Relaxed structures from a DFT study of Te on C's site at the intrinsic stacking fault on (111) in C (Fd-3m)

They can include metastable forms, forms that only their symmetry keeps from distorting, and reference structures, such as a clean host or a free molecule. Many lattices were held, and may come from another functional. Learned potentials proposed many of the starting structures, and made any amorphous part.

A periodic cell with the fault and a point defect at one site (263 C and 1 Te atoms), relaxed in r2SCAN:
264
Lattice="7.5537 -4.3611 0 0 8.7223 0 0 0 22.6721" pbc="T T T"
C 3.782 -2.183 1.504
C 6.3 -2.183 1.505
C 0.006 -0.002 1.503
C 2.524 -0.003 1.504
C 5.041 -0.003 1.504
C 1.265 2.177 1.503
C 3.782 2.178 1.505
C 6.3 2.178 1.504
C 0.005 4.358 1.504
C 2.523 4.358 1.504
C 5.042 4.359 1.504
C 1.265 6.539 1.505
C 5.042 -2.91 2.016
C 1.266 -0.73 2.016
C 3.783 -0.73 2.015
C 6.301 -0.73 2.016
C 0.007 1.45 2.016
C 2.524 1.449 2.016
C 5.043 1.45 2.016
C 1.265 3.629 2.013
C 3.784 3.631 2.015
C 6.303 3.632 2.013
C 0.006 5.811 2.015
C 2.525 5.811 2.016
C 1.269 3.626 3.546
C 3.789 3.63 3.55
C 6.308 3.631 3.546
C 0.01 5.808 3.55
C 5.046 -2.912 3.552
C 1.27 -0.732 3.553
C 3.787 -0.732 3.551
C 6.304 -0.732 3.552
C 0.01 1.448 3.553
C 2.528 1.448 3.553
C 5.047 1.449 3.551
C 2.528 5.808 3.551
C 6.306 -3.639 4.062
C 2.53 -1.46 4.063
C 5.045 -1.459 4.063
C 1.27 0.721 4.067
C 3.789 0.72 4.063
C 6.306 0.72 4.063
C 0.011 2.9 4.062
C 2.529 2.901 4.06
C 5.054 2.906 4.056
C 1.27 5.074 4.056
C 3.788 5.082 4.063
C 0.012 7.262 4.06
C 6.308 -3.64 5.599
C 5.047 -1.46 5.6
C 1.272 0.72 5.608
C 3.795 0.721 5.599
C 6.309 0.718 5.601
C 0.012 2.899 5.599
C 2.537 2.901 5.593
C 5.062 2.907 5.585
C 1.272 5.066 5.585
C 3.792 5.08 5.601
C 0.016 7.256 5.593
C 2.532 7.256 5.599
C 3.791 -2.189 6.116
C 6.303 -2.185 6.108
C 2.533 -0.008 6.118
C 5.05 -0.007 6.116
C 1.274 2.176 6.113
C 3.814 2.186 6.086
C 6.315 2.174 6.107
C 0.012 4.347 6.111
C 2.534 4.347 6.107
C 5.055 4.358 6.111
C 1.274 6.507 6.086
C 0.012 8.712 6.114
C 6.301 -2.184 7.641
C 3.833 2.196 7.6
C 6.318 2.168 7.648
C 2.54 4.348 7.648
C 1.274 6.486 7.6
C 2.54 -0.013 7.658
C 5.053 -0.006 7.658
C 1.282 2.188 7.653
C 0.009 4.343 7.654
C 5.056 4.363 7.654
C 3.791 6.53 7.658
C 0.006 8.699 7.653
C 2.595 1.508 8.108
C 1.251 7.902 8.108
C 5.05 -2.911 8.174
C 7.552 -2.906 8.156
C 3.793 -0.736 8.173
C 6.305 -0.737 8.174
C 5.075 1.454 8.159
C 1.274 3.629 8.174
C 3.811 3.644 8.161
C 6.307 3.625 8.174
C 0.009 5.781 8.161
C 2.537 5.782 8.159
C 2.821 1.7 9.554
C 1.197 7.61 9.554
C 5.03 -2.901 9.731
C 7.433 -2.837 9.676
C 3.78 -0.728 9.711
C 6.286 -0.724 9.731
C 7.538 1.381 9.728
C 5.115 1.468 9.71
C 1.272 3.632 9.725
C 6.303 3.624 9.724
C 3.833 3.685 9.728
C 2.546 5.739 9.71
C 5.037 -1.454 10.247
C 6.306 0.701 10.245
C 3.871 0.776 10.213
C 7.517 2.803 10.227
C 5.063 2.916 10.248
C 2.59 2.992 10.227
C 1.265 5.061 10.248
C 3.805 5.092 10.245
C 2.523 7.163 10.214
C 7.535 -1.441 10.253
C 6.275 5.098 10.253
Te 1.505 0.585 10.367
C 6.272 -3.622 11.848
C 2.492 -1.432 11.805
C 5.021 -1.445 11.82
C 7.532 -1.44 11.848
C 3.745 0.74 11.805
C 6.281 0.732 11.824
C 2.514 2.926 11.841
C 5.03 2.915 11.826
C 7.536 2.902 11.841
C 1.25 5.09 11.826
C 3.766 5.098 11.824
C 1.153 0.788 12.213
C 3.756 -0.714 12.325
C 6.276 -0.711 12.354
C 5.026 1.468 12.354
C 7.54 1.454 12.355
C 1.246 3.647 12.356
C 3.77 3.646 12.355
C 6.277 3.64 12.356
C 2.501 5.816 12.354
C 5.013 5.823 12.354
C 7.474 -2.861 12.473
C 2.501 1.49 12.455
C 1.219 7.993 12.454
C 3.755 -0.714 13.914
C 6.273 -0.711 13.926
C 5.026 1.466 13.921
C 7.538 1.456 13.926
C 1.244 3.641 13.93
C 3.767 3.647 13.926
C 6.282 3.644 13.93
C 2.502 5.818 13.921
C 5.012 5.826 13.926
C 7.491 -2.871 14.005
C 2.521 1.482 13.985
C 1.236 7.98 13.985
C 5.014 -1.441 14.437
C 6.278 0.737 14.442
C 5.024 2.918 14.443
C 1.244 5.094 14.443
C 3.76 5.098 14.442
C 7.527 -1.429 14.473
C 1.236 0.74 14.493
C 3.77 0.736 14.455
C 2.508 2.927 14.465
C 7.532 2.906 14.465
C 6.261 5.099 14.473
C 2.507 7.27 14.455
C 2.511 -1.45 15.99
C 5.021 -1.445 15.982
C 7.539 -1.435 15.999
C 1.245 0.735 16.009
C 3.77 0.731 15.99
C 6.282 0.735 15.985
C 2.507 2.923 15.995
C 5.023 2.915 15.985
C 7.535 2.909 15.995
C 1.247 5.096 15.985
C 3.764 5.096 15.985
C 6.271 5.092 15.999
C 3.767 -2.174 16.5
C 6.279 -2.171 16.502
C 2.51 0.005 16.505
C 5.026 0.006 16.5
C 7.541 0.012 16.505
C 1.247 2.193 16.508
C 3.767 2.188 16.5
C 6.28 2.186 16.502
C 2.506 4.372 16.502
C 5.019 4.366 16.505
C 7.537 4.366 16.508
C 1.248 6.547 16.5
C 3.77 -2.176 18.037
C 6.285 -2.174 18.038
C 2.512 0.004 18.038
C 5.029 0.004 18.037
C 7.545 0.008 18.039
C 1.251 2.188 18.04
C 3.769 2.186 18.036
C 6.285 2.184 18.038
C 2.51 4.368 18.038
C 5.024 4.365 18.039
C 7.543 4.365 18.04
C 1.251 6.546 18.036
C 5.028 -2.903 18.549
C 7.545 -2.902 18.549
C 1.252 -0.723 18.548
C 3.771 -0.723 18.549
C 6.288 -0.722 18.549
C 2.511 1.458 18.548
C 5.028 1.457 18.549
C 7.546 1.459 18.55
C 3.769 3.639 18.55
C 2.511 5.82 18.549
C 1.252 3.641 18.55
C 6.285 3.638 18.55
C 5.032 -2.905 20.084
C 7.55 -2.905 20.084
C 1.255 -0.725 20.084
C 3.774 -0.725 20.084
C 6.291 -0.724 20.084
C 2.515 1.456 20.084
C 5.032 1.456 20.084
C 7.55 1.457 20.084
C 1.255 3.638 20.085
C 3.772 3.636 20.084
C 6.29 3.636 20.085
C 2.514 5.818 20.084
C 6.292 -3.632 20.595
C 2.515 -1.452 20.595
C 5.033 -1.452 20.595
C 7.551 -1.452 20.595
C 1.256 0.729 20.594
C 3.774 0.729 20.595
C 6.292 0.729 20.595
C 2.515 2.909 20.595
C 5.033 2.909 20.595
C 7.551 2.91 20.595
C 1.256 5.091 20.595
C 3.774 5.09 20.595
C 6.296 -3.634 22.13
C 2.519 -1.454 22.13
C 5.037 -1.454 22.13
C 1.26 0.727 22.129
C 3.778 0.727 22.13
C 6.296 0.727 22.13
C 0.001 2.907 22.13
C 2.519 2.907 22.13
C 5.036 2.907 22.13
C 1.26 5.088 22.13
C 3.778 5.088 22.13
C 0.001 7.269 22.13
C 3.779 -2.181 22.641
C 6.297 -2.181 22.641
C 0.003 0 22.641
C 2.52 -0.001 22.641
C 5.038 -0.001 22.641
C 1.261 2.179 22.641
C 3.779 2.18 22.642
C 6.297 2.18 22.641
C 0.002 4.36 22.641
C 2.52 4.36 22.641
C 5.038 4.361 22.641
C 1.261 6.541 22.642

A periodic cell with the fault and a point defect at one site (263 C and 1 Te atoms), relaxed in r2SCAN:
264
Lattice="7.5537 -4.3611 0 0 8.7223 0 0 0 22.6721" pbc="T T T"
C 7.551 -4.359 1.5
C 3.773 -2.179 1.501
C 6.291 -2.178 1.501
C 2.515 0.002 1.502
C 5.032 0.002 1.5
C 7.55 0.002 1.501
C 1.255 2.183 1.502
C 3.774 2.183 1.502
C 6.292 2.183 1.501
C 2.515 4.363 1.5
C 5.033 4.363 1.501
C 1.256 6.543 1.501
C 5.032 -2.906 2.014
C 7.549 -2.905 2.013
C 1.255 -0.725 2.013
C 3.773 -0.725 2.013
C 6.289 -0.724 2.012
C 2.514 1.456 2.015
C 5.032 1.456 2.013
C 7.55 1.456 2.014
C 1.255 3.637 2.013
C 3.774 3.637 2.013
C 6.292 3.637 2.013
C 2.514 5.815 2.013
C 6.286 -0.722 3.548
C 5.031 -2.905 3.554
C 7.546 -2.904 3.55
C 3.772 -0.726 3.551
C 2.513 1.457 3.554
C 5.032 1.457 3.551
C 7.549 1.456 3.554
C 1.252 3.639 3.55
C 3.773 3.638 3.551
C 6.292 3.638 3.55
C 2.513 5.815 3.55
C 1.253 7.996 3.551
C 6.289 -3.632 4.066
C 5.03 -1.451 4.066
C 7.54 -1.446 4.056
C 1.25 0.729 4.063
C 3.774 0.728 4.064
C 6.289 0.73 4.066
C 2.512 2.914 4.063
C 5.036 2.913 4.06
C 7.549 2.91 4.067
C 1.253 5.091 4.066
C 3.772 5.091 4.067
C 2.513 7.266 4.06
C 5.029 -1.451 5.608
C 7.534 -1.443 5.587
C 1.245 0.729 5.598
C 3.776 0.727 5.602
C 6.289 0.731 5.608
C 2.509 2.918 5.598
C 5.038 2.915 5.593
C 7.547 2.91 5.609
C 1.252 5.093 5.608
C 3.772 5.092 5.609
C 6.287 5.091 5.608
C 2.512 7.262 5.593
C 3.771 -2.178 6.122
C 6.285 -2.177 6.119
C 2.511 -0.019 6.095
C 5.034 0.001 6.124
C 7.545 0.006 6.119
C 1.224 2.201 6.086
C 3.789 2.195 6.095
C 6.29 2.184 6.122
C 2.511 4.37 6.122
C 5.03 4.364 6.121
C 7.543 4.363 6.122
C 1.253 6.545 6.121
C 2.508 -0.013 7.619
C 1.219 2.204 7.608
C 3.784 2.195 7.619
C 3.774 -2.176 7.669
C 6.285 -2.18 7.664
C 5.042 -0.003 7.671
C 7.549 0.009 7.664
C 6.29 2.181 7.669
C 2.51 4.376 7.668
C 5.028 4.363 7.666
C 7.537 4.36 7.668
C 1.254 6.548 7.666
C 2.479 1.476 7.932
C 7.529 -2.911 8.178
C 3.793 -0.726 8.192
C 6.303 -0.732 8.19
C 5.043 1.439 8.193
C 3.765 3.649 8.185
C 6.279 3.629 8.19
C 1.25 3.657 8.178
C 0 5.822 8.183
C 2.515 5.831 8.19
C 5.03 5.812 8.183
C 1.24 7.999 8.185
C 7.463 -2.922 9.74
C 6.33 -0.747 9.74
C 6.275 3.619 9.74
C 1.226 3.721 9.74
C 0.025 5.825 9.732
C 2.521 5.84 9.74
C 5.04 5.789 9.732
C 1.198 7.954 9.75
C 3.875 -0.813 9.757
C 5.16 1.412 9.757
C 3.782 3.709 9.75
Te 2.62 1.396 9.871
C 5.092 -1.536 10.262
C 2.527 -1.44 10.277
C 6.395 0.72 10.262
C 0.001 2.907 10.267
C 5.029 2.894 10.277
C 7.524 2.873 10.259
C 1.248 5.15 10.256
C 3.792 5.131 10.259
C 6.237 5.067 10.256
C 0.958 0.602 10.35
C 2.476 3.231 10.35
C 4.32 0.414 10.466
C 5.068 -1.52 11.845
C 7.552 -1.452 11.84
C 2.526 -1.439 11.839
C 4.106 0.537 11.812
C 6.369 0.733 11.845
C 5.028 2.894 11.839
C 7.548 2.901 11.837
C 1.26 5.124 11.838
C 3.78 5.097 11.837
C 6.265 5.07 11.838
C 1.157 0.721 11.877
C 2.473 3 11.877
C 2.416 1.513 12.306
C 7.501 -2.911 12.377
C 3.831 -0.788 12.381
C 6.314 -0.737 12.357
C 5.116 1.439 12.381
C 3.772 3.643 12.373
C 6.289 3.626 12.355
C 1.236 3.683 12.377
C 0.032 5.827 12.367
C 2.523 5.825 12.355
C 5.042 5.782 12.367
C 1.25 7.996 12.373
C 7.54 -2.906 13.928
C 3.789 -0.741 13.923
C 6.301 -0.729 13.922
C 2.51 1.459 13.875
C 5.055 1.452 13.923
C 1.252 3.647 13.928
C 3.78 3.636 13.924
C 6.297 3.632 13.921
C 0.011 5.819 13.927
C 2.521 5.815 13.921
C 5.038 5.805 13.927
C 1.26 7.993 13.924
C 2.523 -1.456 14.438
C 5.042 -1.46 14.443
C 7.552 -1.452 14.444
C 1.259 0.73 14.428
C 3.78 0.726 14.41
C 6.304 0.726 14.443
C 2.516 2.907 14.428
C 5.04 2.905 14.438
C 1.262 5.093 14.446
C 3.779 5.087 14.442
C 6.293 5.084 14.446
C 0.003 7.269 14.442
C 2.52 -1.453 15.974
C 5.04 -1.456 15.976
C 1.261 0.729 15.968
C 3.777 0.728 15.959
C 6.299 0.726 15.976
C 0.001 2.908 15.978
C 2.518 2.906 15.968
C 5.037 2.907 15.974
C 1.261 5.09 15.979
C 3.777 5.088 15.976
C 6.294 5.086 15.979
C 0.001 7.27 15.976
C 3.778 -2.18 16.488
C 6.296 -2.181 16.49
C 0.001 0.001 16.486
C 2.52 0.002 16.48
C 5.036 0.001 16.482
C 1.26 2.18 16.484
C 3.777 2.179 16.48
C 6.296 2.18 16.488
C 0.002 4.362 16.49
C 2.519 4.361 16.486
C 5.036 4.36 16.489
C 1.26 6.543 16.489
C 3.777 -2.18 18.024
C 6.295 -2.18 18.026
C 0.001 0.001 18.024
C 2.518 0.002 18.021
C 5.035 0.001 18.022
C 1.259 2.181 18.023
C 3.776 2.18 18.021
C 6.295 2.181 18.024
C 0 4.362 18.026
C 2.518 4.361 18.024
C 5.035 4.361 18.025
C 1.259 6.543 18.025
C 5.035 -2.907 18.537
C 1.259 -0.725 18.535
C 3.776 -0.725 18.535
C 6.294 -0.726 18.536
C 0 1.455 18.536
C 2.518 1.455 18.534
C 5.035 1.455 18.535
C 1.259 3.635 18.536
C 3.776 3.634 18.535
C 6.294 3.635 18.536
C 0 5.816 18.537
C 2.518 5.816 18.536
C 5.034 -2.906 20.074
C 7.553 -2.906 20.074
C 1.258 -0.725 20.073
C 3.775 -0.725 20.073
C 6.293 -0.725 20.073
C 2.517 1.455 20.073
C 5.034 1.455 20.073
C 7.552 1.455 20.074
C 1.258 3.635 20.074
C 3.775 3.635 20.073
C 6.293 3.635 20.074
C 2.516 5.816 20.074
C 6.293 -3.633 20.585
C 2.516 -1.452 20.585
C 5.034 -1.452 20.585
C 7.552 -1.452 20.585
C 1.258 0.728 20.585
C 3.775 0.728 20.585
C 6.293 0.728 20.585
C 2.516 2.908 20.585
C 5.034 2.909 20.585
C 7.552 2.909 20.585
C 1.257 5.089 20.585
C 3.775 5.089 20.585
C 6.292 -3.633 22.123
C 2.516 -1.452 22.123
C 5.033 -1.452 22.123
C 7.551 -1.452 22.123
C 1.257 0.728 22.123
C 3.774 0.728 22.123
C 6.292 0.729 22.123
C 2.515 2.909 22.123
C 5.033 2.909 22.123
C 7.552 2.909 22.123
C 1.256 5.089 22.123
C 3.774 5.089 22.123
C 7.551 -4.36 22.635
C 3.774 -2.179 22.635
C 6.292 -2.179 22.635
C 2.515 0.002 22.636
C 5.033 0.002 22.635
C 7.551 0.002 22.635
C 1.256 2.182 22.636
C 3.774 2.182 22.636
C 6.292 2.182 22.635
C 2.515 4.362 22.635
C 5.033 4.363 22.635
C 1.256 6.543 22.635

A periodic cell with the fault and a point defect at one site (263 C and 1 Te atoms), relaxed in r2SCAN:
264
Lattice="7.5537 -4.3611 0 0 8.7223 0 0 0 22.6721" pbc="T T T"
C 3.781 -2.178 1.503
C 6.299 -2.177 1.502
C 0.005 0.004 1.501
C 2.522 0.003 1.503
C 5.04 0.004 1.501
C 1.263 2.184 1.503
C 3.782 2.184 1.503
C 6.3 2.184 1.502
C 0.004 4.365 1.502
C 2.522 4.364 1.502
C 5.041 4.365 1.502
C 1.263 6.545 1.502
C 5.04 -2.904 2.016
C 1.264 -0.724 2.015
C 3.782 -0.724 2.015
C 6.298 -0.723 2.014
C 0.004 1.457 2.015
C 2.523 1.457 2.016
C 5.041 1.457 2.014
C 1.263 3.638 2.015
C 3.782 3.639 2.014
C 6.302 3.639 2.013
C 0.005 5.819 2.016
C 2.522 5.817 2.014
C 6.304 3.641 3.549
C 5.042 -2.903 3.555
C 1.264 -0.724 3.553
C 3.783 -0.724 3.553
C 6.298 -0.722 3.551
C 0.004 1.459 3.553
C 2.524 1.458 3.555
C 5.044 1.459 3.551
C 1.263 3.64 3.553
C 3.785 3.64 3.552
C 0.006 5.819 3.555
C 2.523 5.817 3.552
C 6.301 -3.629 4.068
C 2.524 -1.455 4.061
C 5.042 -1.45 4.068
C 1.263 0.73 4.066
C 3.786 0.73 4.064
C 6.301 0.731 4.067
C 0.001 2.915 4.061
C 2.525 2.915 4.064
C 5.05 2.917 4.057
C 1.264 5.092 4.068
C 3.783 5.093 4.067
C 0.007 7.273 4.067
C 6.301 -3.628 5.609
C 5.043 -1.45 5.61
C 7.552 -1.444 5.595
C 1.26 0.729 5.603
C 3.792 0.73 5.6
C 6.303 0.732 5.609
C 2.527 2.92 5.599
C 5.056 2.92 5.588
C 1.265 5.093 5.61
C 3.785 5.095 5.609
C 0.008 7.273 5.609
C 2.524 7.264 5.595
C 3.783 -2.175 6.122
C 6.3 -2.176 6.124
C 0.003 0.002 6.126
C 2.525 -0.017 6.096
C 5.047 0.003 6.124
C 1.247 2.197 6.096
C 3.813 2.202 6.087
C 6.306 2.186 6.12
C 0.007 4.365 6.122
C 2.525 4.371 6.123
C 5.045 4.369 6.12
C 1.265 6.546 6.124
C 2.528 -0.012 7.621
C 1.253 2.196 7.62
C 3.817 2.205 7.609
C 3.783 -2.173 7.668
C 6.3 -2.179 7.67
C 5.053 0 7.669
C 6.305 2.182 7.665
C 0.009 4.364 7.668
C 2.526 4.377 7.669
C 5.041 4.371 7.665
C 7.548 4.359 7.672
C 1.262 6.547 7.67
C 2.557 1.477 7.933
C 5.036 -2.9 8.185
C 7.547 -2.921 8.194
C 3.796 -0.723 8.186
C 6.311 -0.731 8.191
C 5.061 1.452 8.179
C 6.287 3.631 8.192
C 1.271 3.65 8.186
C 3.787 3.658 8.179
C 0.006 5.813 8.185
C 2.522 5.832 8.191
C 1.243 7.998 8.194
C 6.316 -0.741 9.742
C 5.128 1.44 9.741
C 7.551 1.429 9.734
C 6.26 3.615 9.741
C 3.811 3.722 9.741
C 2.515 5.842 9.742
C 5.012 5.826 9.734
C 7.431 -2.948 9.758
C 3.839 -0.767 9.751
C 1.255 3.71 9.751
C 1.161 7.911 9.759
Te 2.417 1.396 9.873
C 5.066 -1.487 10.26
C 2.51 -1.439 10.279
C 6.354 0.707 10.257
C 7.498 2.826 10.264
C 0.008 2.895 10.279
C 5.035 2.908 10.268
C 1.244 5.132 10.26
C 6.195 5.082 10.264
C 3.788 5.15 10.257
C 4.079 0.603 10.352
C 2.561 3.233 10.352
C 0.717 0.415 10.467
C 5.042 -1.46 11.838
C 2.51 -1.438 11.84
C 0.931 0.539 11.814
C 6.326 0.71 11.839
C 7.523 2.842 11.846
C 0.009 2.895 11.84
C 5.038 2.909 11.841
C 1.257 5.098 11.838
C 3.777 5.124 11.839
C 6.222 5.095 11.846
C 3.88 0.721 11.878
C 2.564 3.001 11.878
C 2.621 1.514 12.307
C 7.474 -2.921 12.382
C 3.787 -0.725 12.374
C 6.301 -0.735 12.356
C 7.549 1.422 12.369
C 5.089 1.451 12.378
C 1.265 3.644 12.374
C 6.276 3.625 12.358
C 3.8 3.683 12.378
C 2.514 5.826 12.356
C 5.005 5.828 12.369
C 1.206 7.935 12.382
C 7.535 -2.909 13.924
C 3.777 -0.729 13.926
C 6.294 -0.729 13.923
C 7.552 1.444 13.928
C 2.526 1.459 13.876
C 5.051 1.455 13.929
C 1.257 3.636 13.926
C 3.785 3.647 13.93
C 6.29 3.632 13.924
C 2.515 5.816 13.922
C 5.026 5.819 13.929
C 1.248 7.981 13.924
C 5.034 -1.453 14.443
C 7.55 -1.455 14.439
C 1.256 0.726 14.411
C 3.778 0.73 14.429
C 6.298 0.723 14.447
C 2.521 2.907 14.429
C 5.039 2.91 14.445
C 7.548 2.902 14.444
C 1.258 5.087 14.443
C 3.775 5.093 14.447
C 6.286 5.087 14.444
C 2.514 7.267 14.439
C 2.517 -1.453 15.975
C 5.036 -1.452 15.978
C 1.26 0.728 15.96
C 3.776 0.729 15.969
C 6.296 0.725 15.98
C 0 2.907 15.975
C 2.519 2.906 15.969
C 5.036 2.908 15.979
C 7.551 2.906 15.977
C 1.26 5.088 15.978
C 3.775 5.091 15.98
C 6.291 5.087 15.977
C 3.776 -2.179 16.49
C 6.294 -2.18 16.489
C 0.001 0.001 16.483
C 2.517 0.002 16.481
C 5.035 0.001 16.488
C 1.26 2.18 16.481
C 3.776 2.181 16.486
C 6.294 2.18 16.491
C 0.001 4.361 16.49
C 2.518 4.361 16.488
C 5.035 4.362 16.491
C 1.259 6.542 16.489
C 3.777 -2.179 18.026
C 6.296 -2.179 18.026
C 0.002 0.002 18.023
C 2.518 0.002 18.022
C 5.036 0.002 18.025
C 1.26 2.181 18.022
C 3.777 2.182 18.024
C 6.295 2.181 18.027
C 0.001 4.361 18.026
C 2.519 4.361 18.025
C 5.036 4.362 18.027
C 1.26 6.543 18.025
C 5.037 -2.906 18.538
C 1.26 -0.725 18.536
C 3.777 -0.725 18.537
C 6.296 -0.726 18.538
C 0.002 1.455 18.536
C 2.519 1.455 18.536
C 5.036 1.455 18.538
C 1.26 3.635 18.537
C 3.778 3.635 18.538
C 6.296 3.636 18.537
C 0.001 5.816 18.538
C 2.519 5.816 18.537
C 5.038 -2.905 20.075
C 1.262 -0.724 20.074
C 3.779 -0.724 20.075
C 6.297 -0.725 20.075
C 0.003 1.456 20.074
C 2.52 1.456 20.074
C 5.038 1.456 20.075
C 1.261 3.636 20.074
C 3.779 3.636 20.075
C 6.297 3.637 20.075
C 0.002 5.817 20.075
C 2.52 5.817 20.075
C 6.298 -3.632 20.586
C 2.52 -1.451 20.587
C 5.038 -1.451 20.587
C 1.262 0.729 20.586
C 3.779 0.729 20.587
C 6.297 0.729 20.587
C 0.003 2.91 20.587
C 2.52 2.909 20.587
C 5.038 2.91 20.587
C 1.262 5.09 20.587
C 3.779 5.09 20.587
C 0.003 7.271 20.586
C 6.298 -3.631 22.124
C 2.521 -1.451 22.125
C 5.039 -1.451 22.124
C 1.262 0.73 22.124
C 3.78 0.73 22.124
C 6.298 0.73 22.124
C 0.003 2.91 22.125
C 2.521 2.91 22.124
C 5.039 2.91 22.125
C 1.262 5.091 22.124
C 3.78 5.091 22.124
C 0.003 7.271 22.124
C 3.78 -2.178 22.637
C 6.298 -2.177 22.637
C 0.004 0.003 22.636
C 2.521 0.003 22.637
C 5.039 0.003 22.636
C 1.262 2.183 22.637
C 3.78 2.184 22.637
C 6.299 2.184 22.637
C 0.003 4.364 22.637
C 2.521 4.364 22.636
C 5.04 4.364 22.636
C 1.262 6.544 22.637
